* wurtzite BeO [P63mc], Sb on Be's site: DD-RSH-CAM (remark: a charge may not be stable; the host's gap may be too wide) (3+/2+) triple donor level above the valence band 4.58 eV, (3+/2+) triple donor level below the conduction band 7.10 eV, (2+/+) double donor level above the valence band 4.65 eV, (2+/+) double donor level below the conduction band 7.03 eV, (-/2-) double acceptor level above the valence band 8.90 eV, (-/2-) double acceptor level below the conduction band 2.78 eV